Computed values

amorphous InGaZnO4, In atom (bonded to 6 O; 3.53 Å from the defect) at interstitial H (charge -1; as a hydroxyl; nearest metals Ga at 2.2 Å, Ga at 2.5 Å, Ga at 2.7 Å, Zn at 2.8 Å and In at 3.0 Å) by LAK on r2SCAN geometries (remark: such values missed their lab check, which had only other elements; a learned potential made the glass; metals trap two of the electrons, and in HSE06 such forms are almost never as stable as charge +1; includes a lasting rearrangement of the glass) => quadrupole coupling C_Q of ¹¹⁵In -133 MHz
amorphous oxide with a metal composition of In:Ga:Zn = 2:1:1, In atom (bonded to 6 O at 2.10 to 2.38 Å), pristine structure from quench run 7 by HSE06 on r2SCAN geometries (remark: such values missed their lab check, which had only other elements; a learned potential made the glass) => quadrupole coupling C_Q of ¹¹⁵In -254 MHz
amorphous oxide with a metal composition of In:Ga:Zn = 10:1:1, In atom (bonded to 6 O; 2.60 Å from the defect) at interstitial H (charge -1; as a hydroxyl; nearest metals In at 2.6 Å, In at 2.6 Å, In at 2.6 Å, In at 2.7 Å and In at 3.4 Å) by HSE06 on r2SCAN geometries (remark: such values missed their lab check, which had only other elements; a learned potential made the glass; it may ionize in a larger cell; metals trap two of the electrons, and in HSE06 such forms are almost never as stable as charge +1) => quadrupole coupling C_Q of ¹¹⁵In 120 MHz
amorphous oxide with a metal composition of In:Ga:Zn = 4:2:3, In atom (bonded to 5 O; 3.70 Å from the defect) at an O vacancy holding one H (charge +1; as H on metal; the missing O was bonded to 1 In, 1 Ga and 2 Zn; nearest metals Zn at 1.8 Å, Zn at 2.1 Å, In at 2.5 Å, Ga at 2.9 Å and Zn at 3.4 Å) by LAK on r2SCAN geometries (remark: such values missed their lab check, which had only other elements; a learned potential made the glass; the sign means little, as η is near 1) => quadrupole coupling C_Q of ¹¹⁵In 146 MHz